According to r2SCAN, S at the Σ9 (221)[1-10] symmetric tilt grain boundary in fcc Ag (substituting for Ag 2.5 Å from the boundary plane, one solute atom per 0.76 nm²) (remark: this method missed its lab check) has a segregation energy from a substitutional site in bulk Ag (negative if bound) of -0.20 eV.